First-principles data

* V4Mo3Co (P4/mmm, #123): PET-OMat-S (machine-learned potential) compression modulus 209 GPa
* NaCrHfO4 (Pmc21, #26): PBE+U computed gap between occupied and unoccupied bands at the sampled k-points (may overestimate the band gap, reported as 0 below 0.1 eV) 2.85 eV
* HgCoS2 (P63/mmc, #194): r²SCAN formation energy -0.31 eV atom⁻¹
* CsClF (I4/mmm): SevenNet-0 (machine-learned potential) (remark: without LO-TO splitting) highest Γ-point phonon frequency 370 cm^-1
* CSe2 (P42/mnm, #136): HSE06 computed lowest direct bandgap 2.939 eV
* MgCdZn2O4 (Cmmm, #65): PET-OMat-S (machine-learned potential) volume 10.9 Å³/atom
* Ni3GeSe4 (Pmm2, #25): PBEsol volume 19.4 Å³/atom
* KRbNaHoF6 (P42/mmc, #131): B3LYP (remark: doubtful: it includes the strain energy of another functional's geometry) relative energy vs. F-43m ordering 56.31 meV atom⁻¹